According to HSE06, a vacant Ge site near the interface between a SiO2 layer and the underlying Si0.75Ge0.25(110) held at the in-plane lattice constant of Si (6.8 Å into the Si0.75Ge0.25 from interface 1, at a site bonded to 1 Ge + 3 Si) (remark: one site in one model; this method missed its lab check) has an isotropic Si-29 hyperfine coupling constant of the atom with the largest spin density, charge state -1 of -352.9 MHz.
According to HSE06, Si substituting for C close to the interface between SiO2 and 4H-SiC(1-100) (0.7 Å into the 4H-SiC from interface 1, at a site bonded to 4 Si) (remark: one site in one model; this method missed its lab check) has an isotropic Si-29 hyperfine coupling constant of the atom with the largest spin density, charge state +1 of -145.6 MHz.
According to HSE06, an O vacancy decorated with 2 H atoms in the interfacial region of Si4O5N2 on Si(001) (0.6 Å into the Si from interface 2) (remark: one site in one model; this method missed its lab check) has an isotropic Si-29 hyperfine coupling constant of the atom with the largest spin density, charge state +1 of -509.7 MHz.
According to HSE06, substitutional B on the Si site with added H near the Si3N4/Si(001) interface (9.3 Å into the Si from interface 1) (remark: one site in one model; this method missed its lab check) has an isotropic Si-29 hyperfine coupling constant of the atom with the largest spin density, charge state -1 of -168.1 MHz.
At the HSE06 level, a Ga dangling bond (backed by two As and one O) with Si in place of the Ga near the interface of Al2O3 on Ga-terminated GaAs(001) (0.5 Å into the GaAs from interface 2, the lower cation-terminated (001) face of GaAs against Al2O3) (remark: one site in one model; this method missed its lab check) shows an isotropic Si-29 hyperfine coupling constant of the atom with the largest spin density, charge state +1 of -588.0 MHz.